Calculated properties

r²SCAN+rVV10 with PBEsol's Born charges and ε∞ gives perovskite-structured PbTiO3 ((111) film at -2% biaxial strain, space group P1, pseudocubic axes a ≤ b ≤ c, single domain at 0 K and fixed strain) (remark: this method missed its lab check; functionals give different space groups; the cell is polar, so this may be a frozen ferroelectric's response; one mode may be slightly unstable) a smallest principal component of the static permittivity tensor of 37.5, a middle eigenvalue of the static dielectric tensor of 232 and a largest principal static dielectric constant of 264. r²SCAN+rVV10 with PBEsol's Born charges and ε∞ predicts that NaCl-type MgO supercell (16 f.u.) with 2 Ti and 4 Li substituting for Mg (lowest arrangement found, stress-free, space group C2/m, pseudocubic axes a ≤ b ≤ c, single domain at 0 K and fixed strain) (remark: this method missed its lab check; r2SCAN+rVV10 misses the rise in permittivity seen in real (Be,Mg)O films) has a smallest principal component of the static permittivity tensor of 13.6, a middle eigenvalue of the static dielectric tensor of 13.7 and a largest principal static dielectric constant of 16.1. GGA-PBEsol predicts that an anatase TiO2 supercell of 16 formula units containing 4 P substituted for Ti and 1 Ti vacancy (lowest arrangement found, stress-free, space group P1, the ideal anatase cell's axes a ≤ b, single domain at 0 K and fixed strain) (remark: the same calculation in r2SCAN+rVV10 missed its lab check) has a smallest principal component of the static permittivity tensor of 14.3, a middle eigenvalue of the static dielectric tensor of 17.7 and a largest principal static dielectric constant of 35.2. GGA-PBEsol gives the Sr4Zr3O10 member of the Ruddlesden-Popper homologous series ((001) film at -2% biaxial strain, space group P21/c, the ideal Ruddlesden-Popper cell's axes a ≤ b, single domain at 0 K and fixed strain) (remark: not checked against measurements; the Ruddlesden-Popper cell can't hold tilts that may lower it) a smallest principal component of the static permittivity tensor of 24.4, a middle eigenvalue of the static dielectric tensor of 31.7 and a largest principal static dielectric constant of 33.6.